DFT results

formula & symmetry & method & remark & RPA energy difference ΔE = E(AFM) − E(FM) [meV per magnetic atom] \\
\hline
V$_4$NaO$_8$ & No. 8 & the RPA on the spins' coupling (on r2SCAN+U's orbitals) & too small to rank the orders & 2 \\